Calculated properties

non-crystalline InGaZnO4, reaction Zn-O + NH3 → Zn-NH2 + H-O of one molecule with one Zn-O bond, at one 1.95 Å bond picked for a low transition state and for a low product, with the attacked Zn bonded to 4 O, and the leaving O to 2 Zn, 1 Ga and 1 In at angles of 90°, 104° and 157° to the bond; r2SCAN on r2SCAN+rVV10 geometries (remark: barely checked against measurements; a learned potential made the glass; other bonds change too; probably about 0.2 eV too low, to judge by coupled cluster on molecules; the search is unsure in glasses with a metal; the attacked bond doesn't fully break; a higher saddle may lie on the way); transition-state energy (relative to the free gas and the empty glass): 0.32 eV
the reaction Al(C2H5)2(Cp)* → Al(C2H5)2* + (Cp)* on Al/Ir-terminated IrAl(110); optB88-vdW//rev-vdW-DF2 (remark: the same calculation in rev-vdW-DF2 missed its lab check; an adsorbate's ring lies on the surface, and has nearly left its metal); activation barrier from the adsorbed reactant: 0.61 eV
TiN (Fm-3m), B step (close-packed, with a triangular microfacet) on the Ti-ended (111) surface, unreconstructed, one layer high, from the vicinal (553) surface with terraces 11.2 Å wide, second lowest-energy edge termination in PBEsol at midway chemical potentials, whose least coordinated atom is Ti with 2 neighbours, with 0.33 fewer N atoms per period than the crystal and its terraces would have; DFT-PBEsol (remark: the same calculation in r2SCAN+rVV10 missed its lab check; the unreconstructed terrace may be unstable against steps); step formation energy per period (chemical potentials midway between the pure elements' limits): 835 meV; step formation energy per length (chemical potentials midway between the pure elements' limits): 280.4 meV/Å; step formation energy per period (Ti-rich, at pure Ti's chemical potential): 187 meV; step formation energy per period (N-rich, at pure N's chemical potential): 1483 meV
regular Si–O bond near the SiO2/GaN(1-100) interface, 1.3 Å into the amorphous SiO2 from interface 1, total charge 0, reaction: among the atoms of Si-O + a free H atom, a step that forms O-H; DFT (r2SCAN) (remark: one path at one site in one model; not checked against measurements); energy of the initial state relative to the neutral site alone and a free H atom: 0.00 eV
reaction Co(acac)2* → Co(CH3C(O)CHC(CH2)O)(acac)* + H* on Co/Si-terminated CoSi(100) precovered with 3.8 I per nm², 1.56 nm² cell, acac: acetylacetonate; harmonic transition-state theory on rev-vdW-DF2 (remark: this method missed its lab check on clean surfaces' barriers; a pose with a barely broken bond is lower; an adsorbed state may be short-lived; the barrier may be too high, as the path starts above the reactants' lowest state; the search may have missed a lower arrangement of the layer; may be too fast, as any rise to the separated fragments isn't counted); log10 of the forward rate constant in s⁻¹ (200 °C): 0.1; log10 of the forward rate constant in s⁻¹ (300 °C): 2.2; log10 of the forward rate constant in s⁻¹ (400 °C): 3.6
hydroxyl-covered hexagonal La2O3(0001) bearing 10.0 OH groups per square nanometer, N atom (in C6H16N2Zr; bonded to 2 C and Zr; accepting an H bond from O; one of 2 alike) of the adsorbed product of the step O-H* + O-Zr(NEtMe)3* → (O)2Zr(NEtMe)2* + HNEtMe (earlier: Zr(NEtMe)4 binds at O-H and loses NEtMe as HNEtMe), at a coverage of 0.83/nm²; r2SCAN on r2SCAN+rVV10 geometries (remark: one of several forms of this termination; the surface is metastable, as it has a lower form; the product may have lower forms); Bader charge of N (ground state): -1.28 e; range of the initial-state N 1s shifts over the like atoms (highest less lowest): 0.06 eV
HfO2:N,F in the polar Pca21 orthorhombic phase, 3.12% N and 3.12% F anion-site substitution, stress: 0, cell: Hf32O60N2F2, polarization switching: homogeneous, path: via tetragonal; r2SCAN+rVV10 (remark: the tetragonal structure is distorted); mean travel of the anions relative to the cations: 0.562 Å; effective charge of an anion over its travel: -1.88 e
cubic yttrium sesquioxide, pair made of substitutional Al on the Y site and substitutional F on the O site, C1 geometry, q = -1; PBEsol at r2SCAN's lattice (remark: the structure may be metastable in r2SCAN); mean distance from Al to 3 O neighbours (for the defect's Al): 1.855 Å; mean distance from F to 2 Y neighbours (for the defect's F): 2.269 Å
Cu (Fm-3m), solute Bi on the (100) surface, unreconstructed, with the step along [011], on the vicinal (9 -1 1) surface with terraces 11.4 Å wide, one Bi per 7.6 Å of step, relative to Bi in place of a top-layer Cu atom in the terrace's middle; RPBE on rescaled PBEsol geometries (remark: not checked against measurements); site energy (in place of a step-edge Cu atom): -0.15 eV; site energy (attached to the step as an adatom, with the extra Cu atom at the bulk's energy): -0.07 eV; site energy (as an adatom on the terrace, with the extra Cu atom at the bulk's energy): 0.16 eV
reaction Si2H6* → 2 SiH3* on Si-terminated CoSi2(111) precovered with 1.3 iPr-amd per nm², 1.49 nm² cell, iPr-amd: N,N'-diisopropylacetamidinate; RPBE//rev-vdW-DF2 (remark: the clean surface's cell may differ in width); energy of the transition state less that on the clean surface, both relative to the gas: 1.17 eV
InAlP2 (No. 115), substitutional Bi on the Al site; DD-RSH-CAM; zero phonon line (electron capture at charge +1): 1.36 eV; relaxation energy (electron capture at charge +1): 0.17 eV; mean phonon energy (electron capture at charge +1): 38 meV; lower bound on the Huang Rhys factor (electron capture at charge +1): 4.4; classical barrier to nonradiative capture (electron capture at charge +1): 2.06 eV; emission peak if radiative (electron capture at charge +1): 1.19 eV
non-defect Al-O bond near the interface of a-SiO2 covered by a-Al2O3, 0.6 Å into the amorphous Al2O3 from interface 1, total charge 0, reaction: among the atoms of Al-O + HF, a step that breaks Al-O, Al-O, Al-F and O-H and forms Al-F, Al-F, O-H and O-H; RPBE (remark: one path at one site in one model; not checked against measurements); reaction energy (final less initial state): 0.10 eV
V_In near the interface of coherently strained In0.5Ga0.5As on InP(001), z = 0.8 Å into InP, with z = 0 at interface 1, site surrounded by 2 As and 2 P nearest neighbours; DFT (r2SCAN) (remark: one site in one model; the defect moves or rebonds away from this site; not converged with the cell's size; a broken-symmetry spin state; the same calculation in HSE06 missed its lab check); effective correlation energy U (charge 0): -0.32 eV
hydroxylated w-ZnO(0001) with a bridging OH coverage of 5.6 nm⁻², surface Zn atom (bonded to 3 O, and to O of the adsorbate; 1.2 Å below the adsorbate-free surface's top heavy atom; one of 2 alike) beside intact adsorbed H2O2, at a coverage of 0.92/nm²; HSE06 ΔSCF on r2SCAN+rVV10 geometries (remark: the slab has an unscreened polarization field; the slab's own field lowers the top's lines by roughly 0.2 eV against the substrate's; at best metastable, as a reacted form is lower; a bond of the surface opens); core-level Zn 2p3/2 binding-energy shift (relative to the substrate's own line): 0.19 eV
the gas-phase ligand exchange WOCl4 + Ga(CH3)3 → WO(CH3)Cl3 + Ga(CH3)2Cl; transition-state theory with Eckart tunneling on ωB97M-V//ωB97X-D3(BJ) (remark: not checked against measurements; one step's saddle wasn't found in DFT; overstated, as the saddle lies below the reactants); log10 of the rate constant in cm³ molecule⁻¹ s⁻¹ (100 °C, high-pressure limit): -15.5; log10 of the rate constant in cm³ molecule⁻¹ s⁻¹ (200 °C, high-pressure limit): -15.5; log10 of the rate constant in cm³ molecule⁻¹ s⁻¹ (300 °C, high-pressure limit): -15.4; log10 of the rate constant in cm³ molecule⁻¹ s⁻¹ (400 °C, high-pressure limit): -15.3
cubic Sc2O3 (Ia-3), Zr on Sc's site next to a vacancy of Sc, in its lowest form at each charge; hybrid DFT (HSE06) (remark: not checked against measurements); relaxation volume (charge -2, Fermi level at the valence band top): 9.3 Å³; relaxation volume (charge -2, Fermi level at the conduction band bottom): 6.7 Å³; slope of the formation energy with tensile biaxial strain in the (001) plane (charge -2, Fermi level at the valence band top, minimum over orientations): -124 meV/%; slope of the formation energy with tensile biaxial strain in the (001) plane (charge -2, Fermi level at the valence band top, maximum over orientations): -116 meV/%; slope of the formation energy with tensile strain under uniaxial stress along [110] (charge -2, Fermi level at the valence band top, minimum over orientations): -82 meV/%; slope of the formation energy with tensile strain under uniaxial stress along [110] (charge -2, Fermi level at the valence band top, maximum over orientations): -7 meV/%
β-Si3N4(0001) covered with NH2 (6.0 nm⁻²) and NH (6.0 nm⁻²), band of the N-H stretch of hydrogen-bonded NH2 bonded to Hf and Si (one mode per cell) at the reacting site after the step N-H* + HfI4 → N-HfI3* + HI, simulation cell of 1.5 nm²; r2SCAN+rVV10 (remark: the product may have lower forms); mean length of the stretching bonds: 1.035 Å; Cartesian force constant between the bond's two atoms (along the bond): 33.2 eV/Å²; hydrogen-bond length from H to N: 2.05 Å
baddeleyite (zirconium(IV) oxide), pair made of substitutional F on the O site and substitutional Nb on the Zr site, most stable geometry for each charge state; hybrid DFT (HSE06) (remark: the pair may not be bound; its two charges lie on unlike sites or axes; not checked against measurements); transition level above valence band (+2/+1): 3.52 eV; pressure coefficient of the transition level's height above the valence band (+2/+1): 7 meV/GPa; pressure coefficient of the transition level's depth below the conduction band (+2/+1): -11 meV/GPa
parallel bilayer of CaI2 midway between AbC AbC and AbC BcA stacking, stacking written from the bottom layer up, anion sites capitalized; DFT (LDA) (remark: not checked against measurements); energy relative to AbC AbC stacking: 19.90 meV per unit cell; interlayer spacing between the facing atomic planes: 3.433 Å
gaseous TeH(SiMe3), name: hydrido(trimethylsilyl)tellurium; binary-encounter-Bethe (BEB) theory on G0W0 levels//ωB97X-D3(BJ) (remark: not checked against measurements); total electron-impact ionization cross section at 70 eV: 19.4 Å²; total electron-impact ionization cross section at 100 eV: 18.1 Å²; total electron-impact ionization cross section at 200 eV: 13.5 Å²; total electron-impact ionization cross section at 500 eV: 7.56 Å²; total electron-impact ionization cross section at 1000 eV: 4.50 Å²
Si (elemental silicon), pair made of Se on a lattice site and a Ni interstitial, M_tot = 0 μ_B at q = +2, M_tot = 1 μ_B at q = +1; HISS (remark: such values missed their lab check); relaxation energy (charge +2, from the geometry of charge +1): 0.07 eV; Huang Rhys factor (charge +2, from the geometry of charge +1): 3.3; effective phonon energy (charge +2, along the +2/+1 configuration coordinate): 21 meV; relaxation energy (charge +1, from the geometry of charge +2): 0.06 eV; Huang Rhys factor (charge +1, from the geometry of charge +2): 3.5; effective phonon energy (charge +1, along the +2/+1 configuration coordinate): 16 meV
Q³ α-cristobalite SiO2(101) surface (4.9 SiOH nm⁻²), gain peak (mostly the O-H stretch of OH bonded to Si) in the infrared difference spectrum (after less before, reacting groups only, field normal to the surface, 20 cm-1 line width) of the step O-HfBr3* + H → O-HfBr2* + HBr (earlier: HfBr4 binds at O-H and loses Br as HBr), simulation cell of 1.6 nm²; r2SCAN+rVV10 (remark: not checked against measurements; the product may have lower forms); infrared intensity gained (per cell, as that of one line of the same height): 45 km/mol
bulk Co (P63/mmc), etch reaction Co(s) + 2 Hhfac(g) → Co(hfac)2(g) + H2(g); r2SCAN+rVV10 (remark: another spin state is close in energy); overall reaction energy per atom removed: 0.06 eV
gaseous RuMeF2, name: difluoro(methyl)ruthenium; binary-encounter-Bethe (BEB) theory on Hartree-Fock orbitals with an ωB97M-V threshold (remark: not checked against measurements); total electron-impact ionization cross section at 10 eV: 0.00458 Å²
reaction in which H2O2 keeps its own O–O bond while splitting the Ti–O bond of TiF3–OSi(OH)3 (a cluster model of titanium silicate) in water, 3 additional explicit H₂O, etchant at 1 mol L⁻¹, path starting with binding of the new group at the metal center; ωB97M-V/C-PCM//B3LYP-D4 (remark: this method missed its lab check; includes the metal's uptake of water; the metal may hold too few waters; forms with a further bridge, which can be much lower, were left out); Gibbs energy of the reactant complex relative to the separated reactants (25 °C): -47.3 kJ/mol; Gibbs energy of the first transition state relative to the separated reactants (Ti-O forms, 25 °C): -14.3 kJ/mol; Gibbs energy of the first intermediate relative to the separated reactants (with the bond whole and a new group other than water on the metal, 25 °C): -45.2 kJ/mol; Gibbs energy of the second intermediate relative to the separated reactants (with the bond whole and a new group other than water on the metal, 25 °C): -0.3 kJ/mol; Gibbs energy of the third intermediate relative to the separated reactants (with the bond whole and a new group other than water on the metal, 25 °C): -41.1 kJ/mol; Gibbs energy of the fourth intermediate relative to the separated reactants (with the bond whole and a new group other than water on the metal, 25 °C): -14.3 kJ/mol
amorphous InGaZnO_x (In/Ga/Zn molar ratio 5/1/6), O atom (bonded to 3 In and 1 Zn; 2.82 Å from the defect) at interstitial H (charge -1; as a hydroxyl; nearest metals Zn at 2.6 Å, In at 2.7 Å, Ga at 2.8 Å, In at 2.9 Å and In at 2.9 Å); DFT (r2SCAN) (remark: such values missed their lab check; a learned potential made the glass; it may ionize in a larger cell; metals trap two of the electrons, and in HSE06 such forms are almost never as stable as charge +1); quadrupole coupling C_Q of ¹⁷O: 1.46 MHz; field-gradient asymmetry η: 0.78
amorphous InGaZnO_x (In/Ga/Zn molar ratio 2/1/3), O atom (neighbours Zn at 2.00 Å (which has 4 O), In at 2.07 Å (4 O), In at 2.28 Å (6 O), In at 2.37 Å (5 O); 3.18 Å from the defect) at an O vacancy with one H 2.9 Å away (charge 0; as H on metal; the missing O was bonded to 3 In; the metals nearest to the vacant site are In at 2.1 Å, In at 2.5 Å, In at 2.6 Å, Ga at 2.7 Å and Ga at 3.1 Å); LAK on r2SCAN geometries (remark: not checked against measurements; a learned potential made the glass; the structure isn't a minimum in HSE06; it may ionize in a larger cell; this form is never the stable one in HSE06); isotropic ¹⁷O hyperfine coupling: -75.3 MHz; principal ¹⁷O hyperfine value (smallest in size): -66.3 MHz; principal ¹⁷O hyperfine value (middle in size): -66.4 MHz; principal ¹⁷O hyperfine value (largest in size): -93.2 MHz
rutile (titanium(IV) oxide), substitutional Co on the Ti site, charge -1, spin 2, about D2h symmetry, nucleus: O with 2 Ti at 1.93 to 1.94 Å and 1 Co at 1.97 Å, 1.97 Å from the atom with the most spin, mean of 2 alike; hybrid DFT (HSE06) (remark: the ground state is unsure); principal ¹⁷O hyperfine value (smallest in size): -12.8 MHz; principal ¹⁷O hyperfine value (middle in size): -15.0 MHz; principal ¹⁷O hyperfine value (largest in size): -21.9 MHz; core-polarization part of the isotropic ¹⁷O hyperfine coupling: 4.01 MHz
ZrSiO4 (I41/amd), N on O's site next to P on Si's site, charge -1, spin 1/2, about C1 symmetry, nucleus: P with 3 O at 1.55 to 1.57 Å and 1 N at 1.56 Å, part of the defect, 3.68 Å from the atom with the most spin; r2SCAN on HSE06 geometries (remark: this charge is never the stable one; the isotropic part lacks core polarization); isotropic ³¹P hyperfine coupling a: 4.24 MHz; axial ³¹P hyperfine coupling b (A∥ = a + 2b): 2.54 MHz
amorphous InGaZnO_x (In/Ga/Zn molar ratio 3/1/1), O atom (neighbours Ga at 1.85 Å (which has 4 O), In at 2.07 Å (6 O), In at 2.14 Å (6 O)), sample 5, generated by quenching, no defect introduced; LAK ΔSCF on r2SCAN geometries (remark: not checked against measurements; a learned potential made the glass); core-level O 1s binding-energy shift (relative to its element's mean in the defect-free film): 0.33 eV
TiSi2 (titanium disilicide) (No. 63), La diffusion via vacancies, on the Si site, paired with a V_Si, axes a < c < b; DFT (r2SCAN); Bader charge of La (in the lowest state): 0.89 e; magnetic moment of La (in the lowest state): 0 μB; relaxation volume (in the lowest state): 13.0 Å³; shortest La-Ti distance (in the lowest state): 2.66 Å; shortest La-Si distance (in the lowest state): 2.88 Å
loss of one H from AlH2(N(CH3)2)* to form AlH(N(CH3)2)* and H* on Al-terminated NiAl(100); rev-vdW-DF2; Al-H distance in the transition state (breaking bond): 2.98 Å; magnitude of the transition state's imaginary frequency (rigid slab): 438 cm-1; net Bader charge on the adsorbate in the transition state: -1.63 e; zero-point correction to the forward barrier: -0.06 eV